Calculated properties

Q: What does GGA-PBEsol give for the neutral point defect Vac<sub>O</sub> (site 3 of 4) in monoclinic Hf<sub>3</sub>SrBa<sub>2</sub>O<sub>9</sub> (#10) (cell size N<sub>atoms</sub> = 30)?
A: The mean outward shift of the defect site's first shell of neighbours is -0.022 Å and the largest shift of a host atom is 0.255 Å.

Task: estimate the GGA-PBE result for the neutral point defect Vac<sub>Sb</sub> in rhombohedral Al<sub>2</sub>AsSb (#160) (cell size N<sub>atoms</sub> = 28).
Answer: mean outward shift of the defect site's first shell of neighbours -0.292 Å and largest shift of a host atom 0.629 Å

Q: What does rev-vdW-DF2 give for the neutral point defect Vac<sub>Sb</sub> in trigonal SbBN<sub>2</sub> (#164) (cell size N<sub>atoms</sub> = 32)?
A: The mean outward shift of the defect site's first shell of neighbours is -0.228 Å and the largest shift of a host atom is 0.229 Å.

Q: What does r²SCAN give for the neutral point defect Vac<sub>O</sub> (next to 1 Ge and 2 Sn) in orthorhombic SnGeO<sub>4</sub> (#30) (cell size N<sub>atoms</sub> = 24)?
A: The mean outward shift of the defect site's first shell of neighbours is -0.071 Å and the largest shift of a host atom is 0.377 Å.

Q: What does r²SCAN give for a neutral C vacancy (site 4 of 5) in Sn2Si4C5Ge (Cm) (36-atom cell)?
A: The mean outward shift of the defect site's first shell of neighbours is -0.264 Å and the largest shift of a host atom is 1.009 Å.

Task: estimate the r²SCAN result for the neutral point defect Vac<sub>Si</sub> in tetragonal Si<sub>2</sub>GeSn (#115) (cell size N<sub>atoms</sub> = 32).
Answer: mean outward shift of the defect site's first shell of neighbours -0.202 Å and largest shift of a host atom 0.431 Å

Q: What does r²SCAN give for the neutral point defect Cd<sub>Ag</sub> in cubic CdAg<sub>2</sub>Mg (#225) (cell size N<sub>atoms</sub> = 32)?
A: The mean outward shift of the defect site's first shell of neighbours is 0.051 Å and the largest shift of a host atom is 0.066 Å.

Q: What does r²SCAN give for the neutral point defect S<sub>Hg</sub> (site 2 of 2) in rhombohedral Hg<sub>2</sub>Cd<sub>3</sub>S<sub>5</sub> (#160) (cell size N<sub>atoms</sub> = 30)?
A: The mean outward shift of the defect site's first shell of neighbours is -0.028 Å and the largest shift of a host atom is 0.556 Å.

Task: estimate the GGA-PBE result for the neutral point defect Al<sub>Cu</sub> in tetragonal Al<sub>2</sub>CuCo (#123) (cell size N<sub>atoms</sub> = 32).
Answer: mean outward shift of the defect site's first shell of neighbours 0.017 Å and largest shift of a host atom 0.110 Å

Task: estimate the GGA-PBEsol result for the neutral point defect Vac<sub>In</sub> (site 1 of 2) in rhombohedral AlIn<sub>2</sub>ScO<sub>6</sub> (#146) (cell size N<sub>atoms</sub> = 40).
Answer: mean outward shift of the defect site's first shell of neighbours 0.191 Å and largest shift of a host atom 0.374 Å

Q: What does GGA-PBEsol give for the neutral point defect Vac<sub>Ni</sub> in rhombohedral Al<sub>4</sub>NiPt<sub>3</sub> (#146) (biaxial ε<sub>∥</sub> = -0.5% in (0001) ({111} in cubic indices), 32 atoms/cell)?
A: The mean outward shift of the defect site's first shell of neighbours is -0.009 Å and the largest shift of a host atom is 0.052 Å.

Q: What does PBE+D3(BJ) give for the neutral point defect Vac<sub>S</sub> (site 4 of 7) in monoclinic Mo<sub>4</sub>SeS<sub>7</sub> (#8) (cell size N<sub>atoms</sub> = 24)?
A: The mean outward shift of the defect site's first shell of neighbours is -0.029 Å and the largest shift of a host atom is 0.042 Å.

Task: estimate the GGA-PBEsol result for a neutral Na vacancy (3-fold site) in Na6GeSe (P-6m2) (24-atom cell).
Answer: mean outward shift of the defect site's first shell of neighbours -0.100 Å and largest shift of a host atom 0.715 Å

Task: estimate the r²SCAN result for a neutral Al-on-Y antisite in YAlO3 (Imma) (40-atom cell).
Answer: mean outward shift of the defect site's first shell of neighbours -0.289 Å and largest shift of a host atom 0.542 Å

Task: estimate the GGA-PBE result for the neutral point defect Vac<sub>Cd</sub> (site 5 of 5) in trigonal HgCd<sub>5</sub>Te<sub>6</sub> (#156) (cell size N<sub>atoms</sub> = 36).
Answer: mean outward shift of the defect site's first shell of neighbours -0.201 Å and largest shift of a host atom 0.266 Å

Task: estimate the GGA-PBEsol result for the neutral point defect Vac<sub>Cd</sub> in trigonal CdTe (#156) (cell size N<sub>atoms</sub> = 36).
Answer: mean outward shift of the defect site's first shell of neighbours -0.286 Å and largest shift of a host atom 0.314 Å

Task: estimate the r²SCAN result for the neutral point defect Vac<sub>Zr</sub> (site 1 of 2) in orthorhombic Zr<sub>3</sub>HfN<sub>4</sub> (#44) (cell size N<sub>atoms</sub> = 32).
Answer: mean outward shift of the defect site's first shell of neighbours 0.097 Å and largest shift of a host atom 0.098 Å

Q: What does GGA-PBEsol give for the neutral point defect Vac<sub>O</sub> (site 1 of 2) in trigonal Nb<sub>3</sub>Ba<sub>2</sub>KO<sub>9</sub> (#164) (cell size N<sub>atoms</sub> = 30)?
A: The mean outward shift of the defect site's first shell of neighbours is 0.073 Å and the largest shift of a host atom is 0.078 Å.

Task: estimate the r²SCAN result for the neutral point defect Vac<sub>As</sub> in tetragonal Al<sub>3</sub>As<sub>2</sub>Sb (#119) (cell size N<sub>atoms</sub> = 30).
Answer: mean outward shift of the defect site's first shell of neighbours -0.223 Å and largest shift of a host atom 0.372 Å

Task: estimate the GGA-PBE result for a neutral O vacancy (next to 2 Li, 1 Ni and 1 W) in Li2NiW2O8 (P-1) (26-atom cell).
Answer: mean outward shift of the defect site's first shell of neighbours 0.128 Å and largest shift of a host atom 0.278 Å

Q: What does GGA-PBEsol give for a neutral Hf vacancy in Ti2HfCN2 (P3m1) (24-atom cell)?
A: The mean outward shift of the defect site's first shell of neighbours is 0.066 Å and the largest shift of a host atom is 0.101 Å.

Q: What does GGA-PBE give for the neutral point defect Pt<sub>Si</sub> in orthorhombic Pt<sub>4</sub>SiGe (#65) (cell size N<sub>atoms</sub> = 24)?
A: The mean outward shift of the defect site's first shell of neighbours is 0.122 Å and the largest shift of a host atom is 0.336 Å.

Q: What does r²SCAN give for the neutral point defect Vac<sub>Cd</sub> (site 4 of 4) in rhombohedral Cd<sub>6</sub>SSe<sub>5</sub> (#146) (cell size N<sub>atoms</sub> = 24)?
A: The mean outward shift of the defect site's first shell of neighbours is -0.087 Å and the largest shift of a host atom is 0.093 Å.

Task: estimate the GGA-PBEsol result for a neutral Si vacancy (site 3 of 3) in SnGe2Si3N8 (Pm) (28-atom cell).
Answer: mean outward shift of the defect site's first shell of neighbours 0.003 Å and largest shift of a host atom 0.312 Å